| compound | symmetry | case | method | remark | result |
|---|---|---|---|---|---|
| hexagonal ScFe6Sn6 (11-20) surface | P6/mmm | - | DFT-r2SCAN | - | surface energy 1.11 J/m2 |
| monoclinic YTa3N6 | P2_1/m | - | r2SCANh | - | formation energy -1.39 eV/atom |
| orthorhombic Zr3AlN (130) surface | Cmcm | - | the study of adsorption in HSE06+D4 (starting from r2SCAN's structures) | - | adsorption energy of H by HSE06+D4 -1.39 eV |
| rhombohedral Ca3UO6 (01-12) surface | R-3 | - | the study of adsorption in HSE06+D4 (starting from r2SCAN's structures) | - | adsorption energy of H by HSE06+D4 -1.00 eV |
| orthorhombic NbBe (010) surface | Cmcm | - | DFT-r2SCAN | - | work function 3.49 eV |
| cubic Sc6Ga2O | Fm-3m | - | DFT-r2SCAN | - | elongation of the equilibrium shape 1; flatness of the equilibrium shape 1; share of the equilibrium shape on its main form of face 42 %; mean surface energy of the equilibrium shape 1.24 J/m²; formation energy of a 5 nm particle -0.864 eV per atom; sphericity of the equilibrium shape 0.96 |
| cubic In3AlP4 | P-43m | fluorine interstitial | the study of a defect (r2SCAN, against HSE06's band edges) | - | defect's formation energy in mid-gap, under the growth that favours it 1.77 eV; interstitial's formation energy in mid-gap, from its element -2.89 eV |
| monoclinic PdSeO4 | C2/c | - | DFT-r2SCAN | - | shear modulus 12 GPa; Young's modulus 31 GPa |
| rhombohedral Y4Te2Se | R-3m | - | DFT-r2SCAN | - | shear modulus 32 GPa; Young's modulus 81 GPa |
| La3CuSi2 | Pnma | no spin | r2SCAN+rVV10 | - | computed band gap 0.00 eV |
| hexagonal Zr5CuBi3 (10-10) surface | P6_3/mcm | - | BEEF-vdW, on RPBE's structures | - | adsorption energy of H by BEEF-vdW -0.95 eV |
| triclinic Ag2CdZn3Ga2S8 | P1 | - | r2SCANh | - | static dielectric constant 8.4 |
| 4H-SiC (11-20) surface | - | - | the study of adsorption in HSE06+D4 (starting from r2SCAN's structures) | - | adsorption energy of H by HSE06+D4 -0.94 eV |
| Cd2TeS | P-4m2 | - | r2SCAN+rVV10, from the elastic constants | - | longitudinal sound speed of a polycrystal 3.60 km/s; shear sound speed of a polycrystal 1.62 km/s; Debye temperature from the elastic constants 174 K |
| BaPt2SnBi | P21/m | (010) surface | r2SCAN+rVV10 | - | surface energy 0.91 J/m2 |
| hexagonal Ti2P | P-62m | - | DFT-r2SCAN | - | elongation of the equilibrium shape 1; flatness of the equilibrium shape 1; mean surface energy of the equilibrium shape 1.93 J/m²; formation energy of a 5 nm particle -0.930 eV per atom; sphericity of the equilibrium shape 0.95 |
| orthorhombic Ga5Ge | Cmmm | - | DFT-r2SCAN | - | magnetic moment 0.00 μB/atom |
| orthorhombic BaW2O6 | Cmcm | - | DFT-HSE06 | - | formation energy -2.35 eV/atom |
| tetragonal CrBe16Sn7Ge8As32 | P-4 | - | DFT-r2SCAN | - | shear modulus 50 GPa; Young's modulus 122 GPa |
| stannite Cu2CdGeSe4 | I-42m | (001) surface | DFT-r2SCAN | - | adsorption energy of H by r2SCAN 0.821 eV |
| monoclinic SmHfF7 | P2_1 | - | DFT-HSE06 | 4f levels left out | computed least direct gap 9.19 eV |
| rhombohedral In7Te10 | R32 | - | r2SCAN+rVV10 | - | density 5.59 g/cm³; energy above competing phases -2 meV/atom; cohesive energy 2.99 eV/atom |
| CdAlSbSe | R3m | - | an optimally tuned hybrid (PBE-based, with a spin-orbit correction) | - | computed excess of the least direct gap over the band gap, by the optimally tuned hybrid 0.00 eV |
| orthorhombic Mg2CdSe3 | Cmc2_1 | - | r2SCAN+rVV10 | - | volume 26.8 Å³/atom |
| hexagonal YCo(CN)6 (10-12) surface | P6_3/mmc | no spin | DFT-r2SCAN | - | surface energy 0.68 J/m2 |
| HfTi2N3 | Immm | (103) surface, slab: large | DFT-r2SCAN | - | adsorption energy of NH3 by r2SCAN -0.93 eV |
| Mn5Ge3 | P63/mcm | (10-12) surface | DFT-r2SCAN | - | work function 4.33 eV |
| La2ZnSb4 | P-4m2 | - | DFT-r2SCAN | - | surface energy of the lowest termination of the easiest face 0.56 J/m² |
| orthorhombic La2GaTe | Cmcm | - | DFT-HSE06 | - | computed band gap 0.00 eV |
| Zr2AlC MAX phase (10-10) surface | P6_3/mmc | - | DFT-PBEsol | - | work function 3.46 eV |
| orthorhombic Cu2MoO4 | Fddd | fluorine interstitial | the study of a defect (r2SCAN, against HSE06's band edges, with one trapped carrier's self-interaction removed) | - | defect's formation energy in mid-gap, under the growth that favours it -0.09 eV; interstitial's formation energy in mid-gap, from its element -2.88 eV |
| orthorhombic Pd3Pt4 | Immm | - | DFT-r2SCAN | the magnetic order is undecided | largest atomic moment 0.44 μB; magnetisation 0.29 T; size of the spin polarisation at Fermi level 31 %; lead of parallel spins over the best other order 3 meV per magnetic atom |